{"compound": "In2Al2P3As", "space_group": "Cmm2", "system": "neutral Al on the In site, 32-atom simulation cell, with respect to the elemental phases", "method": "WC", "remark": "doubtful: it includes the strain energy of another functional's geometry", "formation energy E_f [eV]": -0.67}